Simulation summary

Within DFT (r2SCAN), Ba2BeN2 in I4/mmm is found to have an avg. Bader charge (Ba) of 1.38 e, an avg. Bader charge (Be) of 1.61 e and an avg. Bader charge (N) of -2.19 e.
K3SrPu2O9 in Cm was studied in r²SCAN+U, where its avg. Bader charge (K) equals 0.87 e, its avg. Bader charge (Sr) equals 1.63 e, its avg. Bader charge (Pu) equals 2.70 e and its avg. Bader charge (O) equals -1.07 e.
Sr7Bi3N2 in Cmmm was studied in r²SCAN+rVV10, where its avg. Bader charge (Sr) equals 1.35 e, its avg. Bader charge (Bi) equals -1.83 e and its avg. Bader charge (N) equals -1.98 e.
Within DFT (r2SCAN), Ir3PtGa4 in P4/mmm is found to have an avg. Bader charge (Ir) of -0.89 e, an avg. Bader charge (Pt) of -0.76 e and an avg. Bader charge (Ga) of 0.86 e.
Within DFT (r2SCAN), YAgAu2Al2 in P-3m1 is found to have an avg. Bader charge (Y) of 1.82 e, an avg. Bader charge (Ag) of -0.42 e, an avg. Bader charge (Au) of -2.28 e and an avg. Bader charge (Al) of 1.58 e.
Within r²SCAN+U, LiV2(PO4)(P2O7) in C2 is found to have an avg. Bader charge (Li) of 0.94 e, an avg. Bader charge (V) of 2.05 e, an avg. Bader charge (P) of 3.89 e and an avg. Bader charge (O) of -1.52 e.
Pa2ICl8 in C2/m was studied in r²SCAN+rVV10, where its avg. Bader charge (Pa) equals 2.52 e, its avg. Bader charge (I) equals -0.51 e and its avg. Bader charge (Cl) equals -0.57 e.
Ag2MnTi2S6 in P-31m was studied in DFT (r2SCAN), where its avg. Bader charge (Ag) equals 0.54 e, its avg. Bader charge (Mn) equals 1.30 e, its avg. Bader charge (Ti) equals 1.86 e and its avg. Bader charge (S) equals -1.01 e.
Within DFT (r2SCAN), LaScGa4 in P6/mmm is found to have an avg. Bader charge (La) of 1.30 e, an avg. Bader charge (Sc) of 1.41 e and an avg. Bader charge (Ga) of -0.68 e.
Within DFT (r2SCAN), SrZnIn6 in P4/mmm is found to have an avg. Bader charge (Sr) of 1.42 e, an avg. Bader charge (Zn) of -0.24 e and an avg. Bader charge (In) of -0.20 e.
Within DFT (r2SCAN), CaFeSn3 in I4mm is found to have an avg. Bader charge (Ca) of 1.42 e, an avg. Bader charge (Fe) of -0.23 e and an avg. Bader charge (Sn) of -0.39 e.
Within DFT (r2SCAN), Ca2PdPt3Ga4 in P-4m2 is found to have an avg. Bader charge (Ca) of 1.46 e, an avg. Bader charge (Pd) of -0.56 e, an avg. Bader charge (Pt) of -1.39 e and an avg. Bader charge (Ga) of 0.45 e.